At the MACE-MPA-0 (machine-learned potential) level, the neutral aluminum self-interstitial in AlScLa2O6 [R3, #146] (30-atom supercell, referenced to the pure elements) shows a formation enthalpy of 1.85 eV.

According to HSE06, a neutral oxygen vacancy defect (next to 1 Ta and 1 Ti) in Ta2TiK3O9 [P-3m1, #164] (30-atom supercell, referenced to the pure elements) (remark: doubtful: it includes the strain energy of another functional's geometry) has a formation enthalpy of -1.80 eV.